hybrid DFT (HSE06) predicts that a Be substitutional paired with a H interstitial in cubic diamond (C) (charge 0, spin 1/2, about Cs symmetry, nucleus: Be with 1 H at 1.25 Å and 4 C at 1.58 to 1.87 Å, part of the defect, 1.8 Å from the atom with the most spin) (remark: probably depends on the cell's size) has a p-projected spin magnetization within the atom's PAW sphere of 0.067 electrons.